Calculated properties

crystal  symmetry  case  method  remark  result
Mn4Pt2CuAg  C222  +3% biaxial strain in the (001) plane  DFT-PBEsol  -  magnetic moment 0.02 μB per atom
Sr2CaGa2As4  No. 12  -3.6% biaxial strain parallel to (001)  DFT-HSE06  -  computed smallest valence-to-conduction band gap at the same k-point 0.442 eV
VCd3  No. 221  -  BEEF-vdW  not the ground state  electronic density of states near the Fermi level (within about 0.2 eV) 0.808 states/eV per atom; Fermi velocity averaged over the Fermi surface 4.126 10⁵ m/s; spin polarisation in the vicinity of the Fermi level 28.33 %; max. atomic spin moment m_s 2.655 μB
In2GaP3  No. 115  -  DFT-r2SCAN  -  cell volume per atom 23.8 Å³ per atom
CoAg2Ni6Cu6  Fmm2  at 4 GPa  OFR2  -  electronic density of states near the Fermi level (within about 0.4 eV) 0.854 states/eV per atom; spin polarisation in the vicinity of the Fermi level -52.44 %; max. atomic spin moment m_s 1.762 μB
SnGeSeTe  No. 47  -  DFT-PBEsol  -  frequency of the lowest Γ-point optical mode (negative values denote imaginary frequencies) -115.7 1/cm
CoAu2CuIn  No. 156  -  DFT-r2SCAN  doubtful: it includes the strain energy of another functional's geometry  E_f 0.16 eV per atom
WIn8  No. 139  -  DFT-PBEsol  -  cell volume per atom 22.9 Å³ per atom